First-principles data

At the r²SCAN with a full core hole level, an O atom (neighbours Ga at 1.85 Å (which has 4 O), Ga at 1.90 Å (3 O), In at 2.16 Å (5 O); 2.93 Å from the defect) at an O vacancy (charge 0; the missing O was bonded to 1 In, 1 Ga and 1 Zn; nearest metals Ga at 1.6 Å, Zn at 1.6 Å, In at 1.9 Å, Ga at 3.5 Å and Ga at 3.6 Å) in a-InGaZnO4 cooled at a rate of 3 × 10¹² K/s (remark: such values missed their lab check; a learned potential made the glass) shows an O K-edge absorption onset shift relative to the same atom without the defect of -0.47 eV and an O K-edge XAS centroid shift vs. the same atom in the defect-free structure of 0.15 eV. At the r²SCAN with a full core hole level, an O atom (of a hydroxyl; neighbours In at 2.13 Å (which has 4 O), In at 2.39 Å (6 O), In at 2.57 Å (6 O); H at 0.968 Å; 0.97 Å from the defect) at interstitial H (charge +1; as a hydroxyl; nearest metals In at 2.6 Å, In at 2.8 Å, In at 2.8 Å, In at 3.0 Å and Ga at 3.1 Å) in amorphous In-Ga-Zn-O (In:Ga:Zn = 2:1:1) (remark: such values missed their lab check; a learned potential made the glass) shows an O K-edge absorption onset shift relative to the same atom without the defect of 1.99 eV and an O K-edge XAS centroid shift vs. the same atom in the defect-free structure of 0.71 eV. According to r²SCAN with half a core hole, an O atom (of a hydroxyl; neighbours Ga at 2.09 Å (which has 5 O), In at 2.23 Å (5 O), In at 2.35 Å (6 O); H at 1.007 Å; 1.01 Å from the defect) at interstitial H (charge +1; as a hydroxyl; nearest metals Ga at 2.3 Å, In at 2.4 Å, In at 2.6 Å, Ga at 2.7 Å and In at 2.9 Å) in a-InGaO (In:Ga = 1:2) (remark: such values missed their lab check; a learned potential made the glass) has an O K-edge absorption onset shift relative to the same atom without the defect of 1.83 eV and an O K-edge XAS centroid shift vs. the same atom in the defect-free structure of 1.66 eV. According to r²SCAN with half a core hole, an O atom (neighbours Ga at 1.84 Å (which has 4 O), Ga at 1.87 Å (4 O), In at 2.17 Å (5 O); 2.86 Å from the defect) at an O vacancy (charge +2; the missing O was bonded to 2 Ga and 1 Zn; nearest metals Zn at 2.2 Å, In at 2.5 Å, Ga at 2.7 Å, Ga at 3.0 Å and Zn at 3.2 Å) in amorphous In-Ga-Zn-O (In:Ga:Zn = 2:3:1) (remark: such values missed their lab check; a learned potential made the glass) has an O K-edge absorption onset shift relative to the same atom without the defect of 0.15 eV and an O K-edge XAS centroid shift vs. the same atom in the defect-free structure of -0.07 eV. According to r²SCAN with a full core hole, an O atom (neighbours Zn at 1.93 Å (which has 4 O), Zn at 2.00 Å (4 O), In at 2.10 Å (5 O), Zn at 2.16 Å (5 O); 2.53 Å from the defect) at an O vacancy (charge +2; the missing O was bonded to 3 In and 2 Zn; nearest metals In at 2.5 Å, In at 2.5 Å, Zn at 2.5 Å, In at 2.6 Å and Zn at 2.7 Å) in amorphous In-Zn oxide (In:Zn = 1:5) (remark: such values missed their lab check; a learned potential made the glass) has an O K-edge absorption onset shift relative to the same atom without the defect of -0.49 eV and an O K-edge XAS centroid shift vs. the same atom in the defect-free structure of -0.20 eV. According to r²SCAN with half a core hole, an O atom (neighbours Zn at 1.87 Å (which has 3 O), Zn at 2.02 Å (4 O), Zn at 2.08 Å (4 O), In at 2.26 Å (5 O); 1.49 Å from the defect) at an O vacancy (charge +2; the missing O was bonded to 1 In and 3 Zn; nearest metals Zn at 2.1 Å, Zn at 2.1 Å, In at 2.5 Å, Zn at 2.8 Å and In at 3.3 Å) in a-InZnO (In:Zn = 1:3) (remark: such values missed their lab check; a learned potential made the glass) has an O K-edge absorption onset shift relative to the same atom without the defect of 0.40 eV and an O K-edge XAS centroid shift vs. the same atom in the defect-free structure of 0.14 eV. At the r²SCAN with half a core hole level, an O atom (of a hydroxyl; neighbours In at 2.15 Å (which has 5 O), In at 2.20 Å (6 O), In at 2.25 Å (6 O); H at 0.986 Å; 0.99 Å from the defect) at interstitial H (charge +1; as a hydroxyl; nearest metals In at 2.5 Å, In at 2.7 Å, Ga at 2.7 Å, In at 2.7 Å and In at 2.9 Å) in a-InGaO (In:Ga = 2:1) (remark: such values missed their lab check; a learned potential made the glass) shows an O K-edge absorption onset shift relative to the same atom without the defect of 2.38 eV and an O K-edge XAS centroid shift vs. the same atom in the defect-free structure of 1.58 eV. According to LAK with a full core hole on r²SCAN geometries, an O atom (neighbours Ga at 1.87 Å (which has 4 O), Ga at 1.91 Å (4 O), Ga at 1.93 Å (4 O); 1.81 Å from the defect) at an O vacancy (charge +2; the missing O was bonded to 2 Ga and 2 Zn; nearest metals Ga at 2.2 Å, Ga at 2.4 Å, Zn at 2.5 Å, Zn at 2.7 Å and Ga at 3.0 Å) in a-GaZnO (Ga:Zn = 5:1) (remark: such values missed their lab check; a learned potential made the glass; includes a lasting rearrangement of the glass) has an O K-edge absorption onset shift relative to the same atom without the defect of 0.32 eV and an O K-edge XAS centroid shift vs. the same atom in the defect-free structure of -0.64 eV. At the r²SCAN with half a core hole level, an O atom (of a hydroxyl; neighbours Ga at 1.90 Å (which has 4 O), Ga at 1.93 Å (4 O); H at 1.000 Å; 1.0 Å from the defect) at interstitial H (charge +1; as a hydroxyl; nearest metals Ga at 2.4 Å, Zn at 2.5 Å, Ga at 2.5 Å, Ga at 2.6 Å and Zn at 3.3 Å) in amorphous Ga-Zn oxide (Ga:Zn = 2:1) (remark: such values missed their lab check; a learned potential made the glass) shows an O K-edge absorption onset shift relative to the same atom without the defect of 2.33 eV and an O K-edge XAS centroid shift vs. the same atom in the defect-free structure of 1.80 eV. According to r²SCAN with a full core hole, an O atom (of a hydroxyl; neighbours Zn at 2.13 Å (which has 4 O), In at 2.24 Å (6 O), In at 2.40 Å (5 O); H at 0.990 Å; 0.99 Å from the defect) at interstitial H (charge +1; as a hydroxyl; nearest metals Zn at 2.2 Å, In at 2.6 Å, In at 2.7 Å, In at 2.7 Å and In at 2.9 Å) in amorphous In-Zn oxide (In:Zn = 1:1) (remark: such values missed their lab check; a learned potential made the glass) has an O K-edge absorption onset shift relative to the same atom without the defect of 1.67 eV and an O K-edge XAS centroid shift vs. the same atom in the defect-free structure of 0.78 eV. According to r²SCAN with a full core hole, an O atom (neighbours Ga at 1.82 Å (which has 4 O), Ga at 1.87 Å (5 O), Ga at 2.03 Å (5 O); 2.81 Å from the defect) at an O vacancy (charge 0; the missing O was bonded to 1 In and 2 Ga; nearest metals Ga at 1.8 Å, In at 1.8 Å, Ga at 2.6 Å, Ga at 3.3 Å and Ga at 3.3 Å) in amorphous In-Ga-Zn-O (In:Ga:Zn = 1:4:1) (remark: such values missed their lab check; a learned potential made the glass) has an O K-edge absorption onset shift relative to the same atom without the defect of -0.20 eV and an O K-edge XAS centroid shift vs. the same atom in the defect-free structure of 0.02 eV. According to r²SCAN with half a core hole, an O atom (neighbours Ga at 1.80 Å (which has 4 O), Zn at 1.91 Å (4 O), Zn at 1.92 Å (5 O); 3.78 Å from the defect) at an O vacancy (charge 0; the missing O was bonded to 2 Ga and 1 Zn; nearest metals Ga at 1.0 Å, Ga at 2.0 Å, Zn at 2.4 Å, Zn at 3.1 Å and Zn at 3.6 Å) in amorphous In-Ga-Zn-O (In:Ga:Zn = 1:3:6) (remark: such values missed their lab check; a learned potential made the glass) has an O K-edge absorption onset shift relative to the same atom without the defect of -0.08 eV and an O K-edge XAS centroid shift vs. the same atom in the defect-free structure of 0.08 eV.